Formula; Space group; Case; Functional; Remark; Result
InP; No. 216; ordered alloy formed by replacing 1 out of every 8 P atoms with N, neutral In8P7N supercell, space group F-43m, (111)[11-2] shear, all other stress components relaxed; DFT-r2SCAN; -; "strain energy at 1.4% shear strain 0.4 meV/atom; strain energy at 3.5% shear strain 2.4 meV/atom; strain energy at 7% shear strain 9.2 meV/atom; strain energy at 10.5% shear strain 20.0 meV/atom; strain energy at 14% shear strain 34.0 meV/atom; strain energy at 17.5% shear strain 50.8 meV/atom"
tetragonal CuAl2; No. 140; C16, tension ∥ [110], all other σ_ij = 0; DFT-r2SCAN; -; "deformation energy ΔE at 1% strain in tension 0.8 meV/atom; deformation energy ΔE at 2.5% strain in tension 4.6 meV/atom"
cubic InSb; No. 216; sheared along [11-2] on (111), cell otherwise free to relax; DFT-r2SCAN; -; "strain energy at 21% shear strain 69.1 meV/atom; strain energy at 24.5% shear strain 89.7 meV/atom; strain energy at 28% shear strain 111.5 meV/atom; strain energy at 31.5% shear strain 133.8 meV/atom; strain energy at 35% shear strain 156.2 meV/atom; strain energy at 38.5% shear strain 177.9 meV/atom"
SiC; F-43m; in uniaxial strain normal to (111), lateral lattice held; DFT-r2SCAN; -; "deformation energy ΔE at 1.2% strain in tension 2.6 meV/atom; deformation energy ΔE at 3% strain in tension 15.8 meV/atom; deformation energy ΔE at 6% strain in tension 60.0 meV/atom; deformation energy ΔE at 9% strain in tension 126.8 meV/atom; deformation energy ΔE at 12% strain in tension 209.6 meV/atom; deformation energy ΔE at 15% strain in tension 300.7 meV/atom"
cubic GaP; No. 216; sheared along [11-2] on (111), cell otherwise free to relax; DFT-r2SCAN; -; "strain energy at 42% shear strain 328.2 meV/atom; strain energy at 45.5% shear strain 366.7 meV/atom; strain energy at 49% shear strain 403.6 meV/atom; strain energy at 52.5% shear strain 439.2 meV/atom"
RuSi; Pm-3m; in hydrostatic tension; DFT-r2SCAN; -; "strain energy at 0.8% mean linear strain 5.9 meV/atom; strain energy at 2% mean linear strain 35.6 meV/atom; strain energy at 4% mean linear strain 132.8 meV/atom"
cubic MgAl2O4; No. 227; spinel, shear system (111)[11-2], other stress components relaxed; DFT-r2SCAN; past the first instability in r2SCAN; strain energy at 52.5% shear strain 397.8 meV/atom
Mo; No. 229; ordered alloy formed by replacing 1 out of every 16 Mo atoms with In, charge-neutral Mo15In cell with Pm-3m symmetry, uniaxial tensile loading along [100], all other stress components relaxed to zero; DFT-r2SCAN; -; "deformation energy ΔE at 1% strain in tension 1.6 meV/atom; deformation energy ΔE at 2.5% strain in tension 9.7 meV/atom; deformation energy ΔE at 5% strain in tension 36.5 meV/atom; deformation energy ΔE at 7.5% strain in tension 76.7 meV/atom; deformation energy ΔE at 10% strain in tension 126.5 meV/atom; deformation energy ΔE at 11.2% strain in tension 153.5 meV/atom"
cubic BaF2; No. 225; fluorite structure, (001)[100] shear, other stress components relaxed; DFT-r2SCAN; -; "strain energy at 21% shear strain 72.2 meV/atom; strain energy at 24.5% shear strain 98.6 meV/atom; strain energy at 28% shear strain 129.1 meV/atom"
GaN; No. 186; ordered alloy formed by replacing 1 out of every 8 Ga atoms with Mg, WZ structure, P3m1 Ga7MgN8 cell, charge state q = 0, tension ∥ [0001], other σ_ij = 0; DFT-r2SCAN; run without spin, though a magnetic state lies lower at the highest stress; "deformation energy ΔE at 13.6% strain in tension 178.8 meV/atom; deformation energy ΔE at 15% strain in tension 209.1 meV/atom"